Relaxed structures from a DFT study of the reaction AsH3(g) → AsH2* + H* (dissociative adsorption; AsH2 goes to the Ge atom and H to the P atom) at the two atoms of one dimer (bare Ge and bare P) on clean Ge(001)-2×1

They can include metastable forms and reference structures, such as a clean host or a free molecule. Learned potentials proposed many of the starting structures, and made any amorphous part.

A slab (AsGe111H35P, net moment 1 μB), relaxed in r2SCAN+rVV10 with the first 64 atoms held:
148
Lattice="16.001 0 0 0 16.001 0 0 0 25" pbc="T T F"
H 2 0.829 6
H 6 0.829 6
H 10.001 0.829 6
H 14.001 0.829 6
H 2 3.171 6
H 6 3.171 6
H 10.001 3.171 6
H 14.001 3.171 6
H 2 4.829 6
H 6 4.829 6
H 10.001 4.829 6
H 14.001 4.829 6
H 2 7.171 6
H 6 7.171 6
H 10.001 7.171 6
H 14.001 7.171 6
H 2 8.83 6
H 6 8.83 6
H 10.001 8.83 6
H 14.001 8.83 6
H 2 11.172 6
H 6 11.172 6
H 10.001 11.172 6
H 14.001 11.172 6
H 2 12.83 6
H 6 12.83 6
H 10.001 12.83 6
H 14.001 12.83 6
H 2 15.172 6
H 6 15.172 6
H 10.001 15.172 6
H 14.001 15.172 6
Ge 2 2 7
Ge 6 2 7
Ge 10.001 2 7
Ge 14.001 2 7
Ge 2 6 7
Ge 6 6 7
Ge 10.001 6 7
Ge 14.001 6 7
Ge 2 10.001 7
Ge 6 10.001 7
Ge 10.001 10.001 7
Ge 14.001 10.001 7
Ge 2 14.001 7
Ge 6 14.001 7
Ge 10.001 14.001 7
Ge 14.001 14.001 7
Ge 0 2 8.414
Ge 4 2 8.414
Ge 8.001 2 8.414
Ge 12.001 2 8.414
Ge 0 6 8.414
Ge 4 6 8.414
Ge 8.001 6 8.414
Ge 12.001 6 8.414
Ge 0 10.001 8.414
Ge 4 10.001 8.414
Ge 8.001 10.001 8.414
Ge 12.001 10.001 8.414
Ge 0 14.001 8.414
Ge 4 14.001 8.414
Ge 8.001 14.001 8.414
Ge 12.001 14.001 8.414
Ge 4.064 -0.001 9.827
Ge 7.986 0.003 9.823
Ge 12.053 -0.001 9.828
Ge 15.984 0.001 9.828
Ge 4.021 4.002 9.83
Ge 7.942 3.999 9.825
Ge 12.017 3.998 9.819
Ge 15.938 4.003 9.828
Ge 4.066 8.001 9.829
Ge 7.969 7.997 9.811
Ge 12.046 8.001 9.821
Ge 15.994 8 9.819
Ge 4.024 11.999 9.829
Ge 7.945 12.002 9.822
Ge 12.019 12.003 9.815
Ge 15.942 11.999 9.824
Ge 2.031 0.001 11.147
Ge 1.971 4.001 11.146
Ge 9.979 3.984 11.139
Ge 2.032 8.001 11.149
Ge 10.001 7.997 11.126
Ge 1.974 12 11.143
Ge 9.982 12.014 11.131
Ge 10.021 0.001 11.155
Ge 14.022 0.003 11.333
Ge 5.981 4.008 11.344
Ge 13.965 4.003 11.336
Ge 6.032 8.003 11.342
Ge 14.028 7.999 11.305
Ge 5.985 11.994 11.341
Ge 13.97 12.001 11.327
Ge 6.034 15.998 11.334
Ge 2.003 2.001 12.537
Ge 9.999 2 12.544
Ge 2.004 6 12.539
Ge 9.958 5.992 12.491
Ge 2.005 10.004 12.537
Ge 9.947 10 12.473
Ge 2.007 13.998 12.534
Ge 10.005 14.003 12.524
Ge 6.009 2 12.795
Ge 13.994 2.004 12.8
Ge 6.028 6.01 12.818
Ge 14.009 6.022 12.787
Ge 6.04 9.997 12.818
Ge 14.01 9.982 12.773
Ge 6.025 13.997 12.799
Ge 13.996 13.999 12.791
Ge 11.845 9.88 13.988
Ge 3.918 1.875 14.13
Ge 11.906 1.894 14.143
Ge 0.087 2.128 14.128
Ge 8.092 2.129 14.142
Ge 0.089 5.871 14.137
Ge 8.145 5.91 14.132
Ge 3.921 6.132 14.134
Ge 11.867 6.139 14.054
Ge 3.925 9.872 14.129
Ge 0.087 10.12 14.129
Ge 8.154 10.124 14.136
Ge 8.115 13.848 14.14
Ge 0.087 13.874 14.12
Ge 3.922 14.133 14.127
Ge 11.885 14.107 14.088
Ge 0.989 0 14.915
Ge 3.017 4.004 14.919
Ge 0.994 7.996 14.925
Ge 3.029 12.003 14.923
Ge 9 15.993 14.9
Ge 10.974 4.022 14.959
Ge 11.085 11.975 15.1
Ge 8.881 8.015 15.23
P 11.3 8.026 15.386
Ge 3.378 0.002 15.74
Ge 0.625 3.995 15.745
Ge 8.59 4.019 15.733
Ge 3.381 8.005 15.746
Ge 0.629 12.002 15.722
Ge 11.381 15.982 15.719
Ge 8.599 11.984 15.795
H 14.01 11.932 16.893
As 12.524 11.891 17.172
H 12.46 10.681 18.06
H 12.425 12.975 18.207

A slab (AsGe111H35P, net moment 1 μB), relaxed in r2SCAN+rVV10 with the first 64 atoms held:
148
Lattice="16.001 0 0 0 16.001 0 0 0 25" pbc="T T F"
H 2 0.829 6
H 6 0.829 6
H 10.001 0.829 6
H 14.001 0.829 6
H 2 3.171 6
H 6 3.171 6
H 10.001 3.171 6
H 14.001 3.171 6
H 2 4.829 6
H 6 4.829 6
H 10.001 4.829 6
H 14.001 4.829 6
H 2 7.171 6
H 6 7.171 6
H 10.001 7.171 6
H 14.001 7.171 6
H 2 8.83 6
H 6 8.83 6
H 10.001 8.83 6
H 14.001 8.83 6
H 2 11.172 6
H 6 11.172 6
H 10.001 11.172 6
H 14.001 11.172 6
H 2 12.83 6
H 6 12.83 6
H 10.001 12.83 6
H 14.001 12.83 6
H 2 15.172 6
H 6 15.172 6
H 10.001 15.172 6
H 14.001 15.172 6
Ge 2 2 7
Ge 6 2 7
Ge 10.001 2 7
Ge 14.001 2 7
Ge 2 6 7
Ge 6 6 7
Ge 10.001 6 7
Ge 14.001 6 7
Ge 2 10.001 7
Ge 6 10.001 7
Ge 10.001 10.001 7
Ge 14.001 10.001 7
Ge 2 14.001 7
Ge 6 14.001 7
Ge 10.001 14.001 7
Ge 14.001 14.001 7
Ge 0 2 8.414
Ge 4 2 8.414
Ge 8.001 2 8.414
Ge 12.001 2 8.414
Ge 0 6 8.414
Ge 4 6 8.414
Ge 8.001 6 8.414
Ge 12.001 6 8.414
Ge 0 10.001 8.414
Ge 4 10.001 8.414
Ge 8.001 10.001 8.414
Ge 12.001 10.001 8.414
Ge 0 14.001 8.414
Ge 4 14.001 8.414
Ge 8.001 14.001 8.414
Ge 12.001 14.001 8.414
Ge 4.067 0 9.826
Ge 7.996 -0.001 9.831
Ge 12.049 0.001 9.835
Ge 15.98 0.001 9.832
Ge 4.019 4.001 9.829
Ge 7.945 3.999 9.824
Ge 12.022 3.995 9.819
Ge 15.934 4.003 9.83
Ge 4.059 8.001 9.823
Ge 7.973 8.002 9.809
Ge 12.048 8 9.821
Ge 15.991 8 9.82
Ge 4.018 12 9.826
Ge 7.936 12.003 9.817
Ge 12.028 12.003 9.812
Ge 15.939 11.998 9.827
Ge 2.033 0.002 11.143
Ge 1.968 3.998 11.145
Ge 9.985 3.964 11.131
Ge 2.031 7.998 11.147
Ge 10.005 7.984 11.129
Ge 1.971 12.001 11.146
Ge 9.983 12.029 11.109
Ge 10.026 0.012 11.183
Ge 6.037 0.005 11.333
Ge 14.018 0.011 11.342
Ge 5.98 3.998 11.334
Ge 13.966 3.999 11.344
Ge 6.029 7.997 11.324
Ge 14.026 7.989 11.31
Ge 5.977 12.006 11.335
Ge 13.968 12.001 11.338
Ge 9.971 10.025 12.446
Ge 2.004 2 12.539
Ge 2.003 5.999 12.537
Ge 9.996 5.966 12.473
Ge 2 10 12.534
Ge 2 14.002 12.532
Ge 9.993 13.987 12.541
Ge 10.026 2.01 12.579
Ge 6.028 2.002 12.803
Ge 13.975 2.007 12.821
Ge 6.024 6.006 12.792
Ge 13.996 6.018 12.798
Ge 6.004 9.997 12.787
Ge 14.02 9.974 12.778
Ge 6.008 14.005 12.798
Ge 13.998 14.002 12.797
Ge 11.864 9.884 14.024
Ge 3.927 1.873 14.123
Ge 0.082 2.134 14.127
Ge 8.15 5.79 14.075
Ge 0.088 5.867 14.137
Ge 11.848 6.037 14.055
Ge 3.928 6.126 14.124
Ge 3.917 9.877 14.13
Ge 0.094 10.122 14.142
Ge 8.136 10.179 14.067
Ge 0.089 13.876 14.128
Ge 8.094 13.888 14.144
Ge 3.915 14.137 14.127
Ge 11.909 14.126 14.135
Ge 11.89 1.981 14.169
Ge 8.102 2.171 14.166
Ge 0.987 0.008 14.914
Ge 9.011 0.029 14.904
Ge 3.025 3.998 14.916
Ge 0.997 7.991 14.928
Ge 8.923 7.99 14.925
Ge 3.016 12.009 14.914
Ge 10.99 12.001 14.957
P 11.292 7.992 15.344
Ge 11.155 4.04 15.358
Ge 3.378 0.007 15.738
Ge 11.383 0.029 15.71
Ge 0.633 3.994 15.746
Ge 3.392 7.998 15.735
Ge 0.624 12.006 15.743
Ge 8.597 11.996 15.748
Ge 8.608 4.026 15.818
As 8.299 7.957 17.396
H 6.836 7.88 17.729
H 8.817 6.822 18.226
H 8.7 9.119 18.256

A slab (AsGe111H35P, net moment 1 μB), relaxed in r2SCAN+rVV10 with the first 64 atoms held:
148
Lattice="16.001 0 0 0 16.001 0 0 0 25" pbc="T T F"
H 2 0.829 6
H 6 0.829 6
H 10.001 0.829 6
H 14.001 0.829 6
H 2 3.171 6
H 6 3.171 6
H 10.001 3.171 6
H 14.001 3.171 6
H 2 4.829 6
H 6 4.829 6
H 10.001 4.829 6
H 14.001 4.829 6
H 2 7.171 6
H 6 7.171 6
H 10.001 7.171 6
H 14.001 7.171 6
H 2 8.83 6
H 6 8.83 6
H 10.001 8.83 6
H 14.001 8.83 6
H 2 11.172 6
H 6 11.172 6
H 10.001 11.172 6
H 14.001 11.172 6
H 2 12.83 6
H 6 12.83 6
H 10.001 12.83 6
H 14.001 12.83 6
H 2 15.172 6
H 6 15.172 6
H 10.001 15.172 6
H 14.001 15.172 6
Ge 2 2 7
Ge 6 2 7
Ge 10.001 2 7
Ge 14.001 2 7
Ge 2 6 7
Ge 6 6 7
Ge 10.001 6 7
Ge 14.001 6 7
Ge 2 10.001 7
Ge 6 10.001 7
Ge 10.001 10.001 7
Ge 14.001 10.001 7
Ge 2 14.001 7
Ge 6 14.001 7
Ge 10.001 14.001 7
Ge 14.001 14.001 7
Ge 0 2 8.414
Ge 4 2 8.414
Ge 8.001 2 8.414
Ge 12.001 2 8.414
Ge 0 6 8.414
Ge 4 6 8.414
Ge 8.001 6 8.414
Ge 12.001 6 8.414
Ge 0 10.001 8.414
Ge 4 10.001 8.414
Ge 8.001 10.001 8.414
Ge 12.001 10.001 8.414
Ge 0 14.001 8.414
Ge 4 14.001 8.414
Ge 8.001 14.001 8.414
Ge 12.001 14.001 8.414
Ge 4.067 0 9.826
Ge 7.996 0.002 9.832
Ge 12.049 -0.001 9.835
Ge 15.98 -0.001 9.832
Ge 4.017 4.001 9.826
Ge 7.935 3.999 9.817
Ge 12.028 3.997 9.812
Ge 15.939 4.003 9.827
Ge 4.059 8 9.823
Ge 7.972 7.999 9.809
Ge 12.048 8.001 9.821
Ge 15.991 8.001 9.82
Ge 4.019 12 9.829
Ge 7.944 12.003 9.823
Ge 12.022 12.005 9.818
Ge 15.934 11.999 9.83
Ge 1.97 3.998 11.146
Ge 9.983 3.971 11.109
Ge 2.03 8.003 11.147
Ge 10.005 8.017 11.128
Ge 1.968 12.001 11.145
Ge 9.985 12.036 11.13
Ge 2.033 15.999 11.144
Ge 10.027 15.99 11.184
Ge 5.976 3.996 11.335
Ge 13.968 4.001 11.338
Ge 6.028 8.003 11.324
Ge 14.026 8.011 11.31
Ge 5.98 12.003 11.334
Ge 13.965 12.002 11.344
Ge 6.037 15.995 11.333
Ge 14.018 15.99 11.342
Ge 9.971 5.977 12.443
Ge 2 1.998 12.535
Ge 9.993 2.014 12.545
Ge 1.999 6 12.532
Ge 2.003 10.001 12.539
Ge 9.994 10.034 12.474
Ge 2.003 14 12.537
Ge 10.026 13.99 12.576
Ge 6.008 1.996 12.797
Ge 13.998 1.999 12.796
Ge 6.003 6.004 12.789
Ge 14.02 6.027 12.779
Ge 6.024 9.996 12.79
Ge 13.996 9.983 12.797
Ge 6.027 13.999 12.803
Ge 13.974 13.994 12.822
Ge 11.863 6.116 14.022
Ge 3.917 1.867 14.128
Ge 11.911 1.877 14.137
Ge 0.087 2.122 14.129
Ge 8.092 2.113 14.147
Ge 8.138 5.822 14.066
Ge 0.095 5.875 14.141
Ge 3.915 6.127 14.13
Ge 3.928 9.878 14.124
Ge 11.848 9.963 14.053
Ge 0.086 10.131 14.137
Ge 8.149 10.211 14.076
Ge 0.083 13.866 14.126
Ge 3.926 14.132 14.123
Ge 8.104 13.832 14.163
Ge 11.888 14.022 14.168
Ge 3.015 3.995 14.915
Ge 0.996 8.008 14.927
Ge 8.924 8.011 14.924
Ge 3.024 12.006 14.916
Ge 0.987 15.991 14.915
Ge 9.01 15.973 14.904
Ge 10.993 4 14.962
P 11.292 8.009 15.343
Ge 11.151 11.963 15.351
Ge 0.624 3.992 15.744
Ge 8.599 4.006 15.748
Ge 3.39 8.006 15.735
Ge 0.632 12.004 15.745
Ge 3.378 15.997 15.739
Ge 11.383 15.972 15.71
Ge 8.607 11.976 15.817
As 8.304 8.039 17.397
H 6.842 8.101 17.736
H 8.813 9.186 18.218
H 8.723 6.887 18.262
